Simulation summary

We ran r2SCAN + spin-orbit coupling on free carriers (electrons) in monoclinic Cu2CdGeSeS3 (Cm, monoclinic) (remark: The undoped crystal's own electrons and holes change the coefficient by 10 μV/K or more up to 10¹⁸ per cm³ at 900 K, and the second set's often at heavier doping and lower temperature too. Those values hang on the gap, and on giving electrons and holes the same relaxation time. r2SCAN usually makes a gap too narrow. HSE06 gives these bands a gap of 1.40 eV) and found that its Seebeck coefficient (1e+18 cm⁻³ doping, 900 K) is -267 uV/K, its Seebeck coefficient (1e+19 cm⁻³ doping, 900 K) is -211 uV/K and its Seebeck coefficient (1e+20 cm⁻³ doping, 900 K) is -109 uV/K.